| Crystal | Symmetry | Functional | Remark | Net moment [μB per atom] |
|---|---|---|---|---|
| Zr3Ag2Al | P4/mmm | DFT-r2SCAN | - | 0.00 |
| Zr19O4N17 | R3m | DFT-r2SCAN | the magnetic order is undecided | 0.01 |
| cubic NbCoCuIn | F-43m | DFT-r2SCAN | - | 0.00 |
| CsLi3MgTe3 | Cmme | r²SCAN+rVV10 | - | 0.00 |
| monoclinic Mg16Cd7SnSe8S16 | Pm | HSEsol | - | 0.00 |
| WMo2S14 | P312 | HSE06+D3 | - | 0.00 |
| monoclinic PdMoO4 | C2/c | r²SCAN+U | - | 0.00 |
| trigonal GaCl3 | P-31m | r²SCAN+rVV10 | - | 0.00 |
| orthorhombic ZrGeSi | Cmcm | DFT-PBEsol | - | 0.00 |
| tetragonal LaCrO4 | I41/a | r²SCAN+U | - | 0.17 |
| Ru2TaO6 | Cmmm | DFT-r2SCAN | the magnetic order is undecided | 0.00 |
| monoclinic (NO2)7Pd(NO)(PF6)8 | Pm | HSE06+D3 | - | 0.00 |
| tetragonal RbPb2Br5 | I4/mcm | r²SCAN+rVV10 | - | 0.00 |
| triclinic PdPtTi4Sn14O40 | P-1 | r²SCANh | - | 0.00 |
| Ti4AgGa7Al4 | Immm | DFT-r2SCAN | - | 0.00 |
| TlCu7Pd24S14 | Cm | DFT-r2SCAN | - | 0.00 |